germanium(IV) sulfide (GeS₂) (P4₂/nmc), Re incorporated on the Ge sublattice, 1 in 8 by mTASK -> calculated gap between filled and empty levels 0.072 eV
TiNb₃C₂N₂ (R3m), O incorporated on the C sublattice (next to 3 Nb and 3 Ti), 1 in 8 by r2SCAN+D3(BJ) -> density of states within about 0.4 eV of the Fermi level 0.324 states/eV per atom
Hf2TiOs (P4/mmm) by r²SCAN -> volume 18 Å³ per atom
HfTa₃C₂As₂ (P3m1), Sn incorporated on the As sublattice (next to 3 Hf and 3 Ta), 1 in 8 by HSE06 -> substitution energy 2.1 eV
CsNa2CuS2 (I4/mmm), (100) surface, 7.4 Å film by HSE12 (remark: doubtful: the cells may differ in a second way, such as a distortion that only some of them made, so their differences needn't come from the stated change) -> calculated band gap 2.7 eV
Cs₂Cd₂OSe₂ (C2/m), (010)-oriented surface, 8.7 Å film by PBEsol -> ionization potential 4.4 eV
Pb2Sn4S3Se3 (P2/m), Sb substituting for Sn (site 1 of 2), 1 in 8 by BEEF-vdW (remark: doubtful: it includes the strain energy of another functional's geometry) -> substitution energy 1.1 eV
Rh₂Pt₃ (I4/mmm), (001)-oriented surface, 9.7 Å film by r²SCAN -> mean distance to the nearest neighbour 2.698 Å, distance between the film's outermost nuclei 7.568 Å, shortest distance between two atoms 2.688 Å
Sr₂AgGa (P4/mmm) by AM05 (remark: doubtful) -> mean Fermi velocity 4.076 10⁵ m/s
TiNi₃Zn₂ (P3̄m1) by HSE03 -> density of states within about 0.4 eV of the Fermi level 0.550 states/eV per atom
BaLaNO (Pca2₁), (010)-oriented surface, 8.6 Å film by TASK -> ionization potential 0.9 eV
Sb₆Se₄Te₅ (C2/m), two-dimensional crystal, 1 layer by r2SCAN+D3(BJ) -> cleavage energy 0.3 J/m²
TaCoTe2 (P21/c), sheet, 1 layer by BEEF-vdW -> calculated band gap 0.0 eV
KLiNb₂O₆ (R3) by M08-SO -> calculated band gap 8.9 eV
Pt₂NiGe₄ (R3̄m), (112̄0)-oriented surface, 7.8 Å film by PBEsol -> surface energy 1.1 J/m²
HfCo2BSi (I4mm) by TM -> calculated band gap 0.0 eV